Computed values

| compound | space group | case | theory | result |
|---|---|---|---|---|
| Hf2RhAl3 | R-3m | - | PBEsol | basal-plane resistivity scaling figure of merit (ρ0λ) 16.56 10⁻¹⁶ Ω m²; c-axis resistivity–mean free path product 9.714 10⁻¹⁶ Ω m²; ν (Hill average) 0.249; longitudinal sound speed in the polycrystalline material 5.458 km s⁻¹; polycrystalline shear wave velocity 3.157 km s⁻¹; Debye temperature from elastic constants 410.3 K |
| rhombohedral Sc2PC | R-3m | lattice fixed to that of Sc2PO | r2SCAN | basal-plane resistivity scaling figure of merit (ρ0λ) 9.616 10⁻¹⁶ Ω m²; c-axis resistivity–mean free path product 10.88 10⁻¹⁶ Ω m² |
| fcc Au | - | biaxial ε∥ = +1.5%, (111) plane | PBEsol | basal-plane resistivity scaling figure of merit (ρ0λ) 8.479 10⁻¹⁶ Ω m²; c-axis resistivity–mean free path product 8.409 10⁻¹⁶ Ω m²; mean biaxial stress (tension positive) 2.094 GPa |
| rhombohedral LaSc2N (lanthanum scandium nitride) | R-3m | lattice fixed to that of YSc2N | r2SCAN | basal-plane resistivity scaling figure of merit (ρ0λ) 8.979 10⁻¹⁶ Ω m²; c-axis resistivity–mean free path product 14.66 10⁻¹⁶ Ω m² |
| tetragonal W-Ru-Al compound WRuAl | I4mm | - | r2SCAN | basal-plane resistivity scaling figure of merit (ρ0λ) 13.07 10⁻¹⁶ Ω m²; c-axis resistivity–mean free path product 10.59 10⁻¹⁶ Ω m² |
| tetragonal ScAu2Sb (scandium gold antimonide) | I4/mmm | - | r2SCAN | basal-plane resistivity scaling figure of merit (ρ0λ) 16.08 10⁻¹⁶ Ω m²; c-axis resistivity–mean free path product 9.018 10⁻¹⁶ Ω m² |
| trigonal BaSi2 | P-3m1 | -1.5% biaxial strain in the (0001) plane | PBEsol | basal-plane resistivity scaling figure of merit (ρ0λ) 19.75 10⁻¹⁶ Ω m²; c-axis resistivity–mean free path product 25.36 10⁻¹⁶ Ω m²; energy difference ΔE with respect to the unstrained lattice 4.801 meV atom⁻¹; mean biaxial stress (tension positive) -2.157 GPa |
| hexagonal Mo-Rh compound MoRh5 | P-62m | - | PBEsol | basal-plane resistivity scaling figure of merit (ρ0λ) 10.10 10⁻¹⁶ Ω m²; c-axis resistivity–mean free path product 4.841 10⁻¹⁶ Ω m²; ν (Hill average) 0.301; longitudinal sound speed in the polycrystalline material 6.279 km s⁻¹; polycrystalline shear wave velocity 3.348 km s⁻¹; Debye temperature from elastic constants 465.2 K |
| CaF2-type NiSi2 | - | +3.6% (111) biaxial strain, out-of-plane dimension fixed | r2SCAN | basal-plane resistivity scaling figure of merit (ρ0λ) 12.39 10⁻¹⁶ Ω m²; c-axis resistivity–mean free path product 14.52 10⁻¹⁶ Ω m²; energy difference ΔE with respect to the unstrained lattice 36.53 meV atom⁻¹; mean biaxial stress (tension positive) 11.27 GPa |
| tetragonal Ta-Cu-Al compound TaCuAl | I4mm | - | PBEsol | basal-plane resistivity scaling figure of merit (ρ0λ) 9.728 10⁻¹⁶ Ω m²; c-axis resistivity–mean free path product 30.47 10⁻¹⁶ Ω m² |
| hcp Ga | - | - | BEEF-vdW | basal-plane resistivity scaling figure of merit (ρ0λ) 6.364 10⁻¹⁶ Ω m²; c-axis resistivity–mean free path product 5.532 10⁻¹⁶ Ω m² |
| hexagonal ScSe (scandium selenide) | P-6m2 | - | r2SCAN | basal-plane resistivity scaling figure of merit (ρ0λ) 9.580 10⁻¹⁶ Ω m²; c-axis resistivity–mean free path product 13.37 10⁻¹⁶ Ω m² |
| tetragonal Ti2ZnSi (titanium zinc silicide) | P4/mmm | - | PBEsol | basal-plane resistivity scaling figure of merit (ρ0λ) 7.970 10⁻¹⁶ Ω m²; ν (Hill average) 0.350; longitudinal sound speed in the polycrystalline material 5.882 km s⁻¹; polycrystalline shear wave velocity 2.826 km s⁻¹; Debye temperature from elastic constants 388.9 K |
| trigonal ordered Ba0.5Sr0.5 | P-3m1 | - | r2SCAN | basal-plane resistivity scaling figure of merit (ρ0λ) 31.07 10⁻¹⁶ Ω m²; c-axis resistivity–mean free path product 37.81 10⁻¹⁶ Ω m² |
| tetragonal Y-Sc-Ag compound YScAg2 | P4/mmm | - | PBEsol | basal-plane resistivity scaling figure of merit (ρ0λ) 11.51 10⁻¹⁶ Ω m²; c-axis resistivity–mean free path product 15.15 10⁻¹⁶ Ω m² |
| hexagonal ZrPdGe (zirconium palladium germanide) | P-6m2 | - | r2SCAN | basal-plane resistivity scaling figure of merit (ρ0λ) 27.04 10⁻¹⁶ Ω m²; c-axis resistivity–mean free path product 9.391 10⁻¹⁶ Ω m² |